DFT results

When F on O's site next to Mg on Zn's site in wurtzite ZnO (P63mc) (charge +1, atom: Mg with 3 O at 1.93 to 1.94 Å and 1 F at 1.97 Å, part of the defect) is calculated with PBEsol ΔSCF on r2SCAN geometries (remark: such values missed their lab check, which had only other elements; the frozen core may make Mg's shifts 10 to 20% too large), the Mg 2p binding energy minus that of magnesium substituting for zinc in charge state 0 is 0.92 eV.

When F on O's site in MgO (Fm-3m) (charge +1, atom: Mg with 5 O at 2.01 to 2.08 Å and 1 F at 2.21 Å, 2.2 Å from the defect) is calculated with PBEsol ΔSCF on r2SCAN geometries (remark: such values missed their lab check, which had only other elements; the frozen core may make Mg's shifts 10 to 20% too large), the EB(Mg 2p) − EB(Mg 2p, perfect crystal) is 0.72 eV.

We ran PBEsol ΔSCF on r2SCAN geometries on Mg on Zn's site next to Si on Ga's site in InGaZnO4 (P2/m) (Ga and Zn ordered in rows, charge +1, atom: Mg with 5 O at 1.96 to 2.19 Å, part of the defect) (remark: such values missed their lab check, which had only other elements; the frozen core may make Mg's shifts 10 to 20% too large) and found that its Mg 2p binding energy minus that of magnesium substituting for zinc in charge state 0 is 0.51 eV.

When a pair made of a Mg atom occupying a Si lattice site and an Al atom occupying a Si lattice site in alpha-quartz SiO₂ (P3₂21, no. 154) (charge -1, atom: Mg with 4 O at 1.80 to 2.02 Å, part of the defect) is calculated with PBEsol ΔSCF on r2SCAN geometries (remark: such values missed their lab check, which had only other elements; the frozen core may make Mg's shifts 10 to 20% too large), the Mg 2p binding energy minus that of magnesium substituting for silicon in charge state -2 is 2.82 eV.

When Mg on Ga's site next to a vacancy of O in beta-Ga2O3 (C2/m) (charge +1, on the O site with 4 Ga at 1.87 to 2.08 Å and the Ga site with 6 O at 1.94 to 2.08 Å, atom: Mg with 5 O at 1.91 to 2.11 Å, part of the defect) is calculated with HSE06 ΔSCF on r2SCAN geometries (remark: such values missed their lab check, which had only other elements; the frozen core may make Mg's shifts 10 to 20% too large), the Mg 2p binding energy minus that of magnesium substituting for gallium in charge state -1 is 1.07 eV.

When Mg on Hf's site next to a vacancy of O in HfZrO4 (Pc) (polar orthorhombic phase, Hf and Zr in alternate (001) planes, charge 0, on the O site with 2 Hf at 2.04 to 2.13 Å and 1 Zr at 2.17 Å, atom: Mg with 6 O at 2.04 to 2.42 Å, part of the defect) is calculated with PBEsol ΔSCF on r2SCAN geometries (remark: such values missed their lab check, which had only other elements; the frozen core may make Mg's shifts 10 to 20% too large), the Mg 2p binding energy minus that of magnesium substituting for hafnium in charge state -2 is 0.42 eV.

When a pair made of a Mg atom occupying a Hf lattice site and a F atom occupying an O lattice site in monoclinic HfO₂ (P2₁/c, no. 14) (charge -1, on the O site with 3 Hf at 2.04 to 2.14 Å, atom: Mg with 6 O at 2.01 to 2.48 Å and 1 F at 2.19 Å, part of the defect) is calculated with HSE06 ΔSCF on r2SCAN geometries (remark: such values missed their lab check, which had only other elements; the frozen core may make Mg's shifts 10 to 20% too large), the Mg 2p binding energy minus that of magnesium substituting for hafnium in charge state -2 is 0.50 eV.